| Crystal | System | Theory | Remark | Result |
|---|---|---|---|---|
| O-vacancy defect near the interface of an amorphous Al$_2$O$_3$ film on amorphous InGaZnO$_4$ | 2-coordinated site (all Al) in amorphous Al$_2$O$_3$, 2.0 Å away from interface 2 | HSE | one site in one model | net spin moment, q = +1 1 μ_B; minimum Al–Al distance across the vacancy (q = +1) 3.39 Å; Hirshfeld spin moment of the Al atom carrying the most spin, charge state +1 0.36 μ_B |
| interstitial O near the interface of SiO2 on Si(001) under 1.5% biaxial compression | 8.1 Å into the Si from interface 1, bonded to 2 Si at charge 0 | HSE | one site in one model | net spin moment, q = 0 0.00 μ_B; shortest bond length of the O atom, to Si, charge state 0 1.616 Å; IAO atomic charge of O for the defect in charge state 0 -0.92 e |
| oxygen vacancy near the interface between nitrided SiO$_2$ and the polar faces of 4H-SiC | 0.6 Å into the amorphous SiO2 from interface 2, the C face, (000-1), of 4H-SiC against nitrided SiO2, at a site bonded to 1 C + 1 Si | HSE | one site in one model | net spin moment, q = -1 1 μ_B; shortest interatomic distance across the vacant site, C-Si, for charge state q = -1 3.93 Å; Hirshfeld spin moment of the Si atom carrying the most spin, charge state -1 0.63 μ_B |
| interstitial H near the interface of amorphous SiO$_2$ on amorphous InGaZnO$_4$ (model 2) | 0.4 Å from interface 2 in a-SiO$_2$, bonded to 1 O for q = +1 and to 1 Zn for q = -1 | HSE | one site in one model; its depth differs with its charge | net spin moment, q = +1 0.00 μ_B; shortest bond length of the H atom, to O, charge state +1 0.965 Å; IAO atomic charge of H for the defect in charge state +1 0.44 e |